Simulation summary

3C-silicon carbide, carbon-carbon pair (C<sub>Si</sub>–C<sub>Si</sub>), 3C polytype, charge +1, Cs symmetry, local vibrational mode: the 4th highest of 5, in a phonon gap by r²SCAN (remark: its lab check passed, but had no case like this) → Δω<sub>harm</sub> (¹²C→¹³C at both defect C atoms) -3.9 cm^-1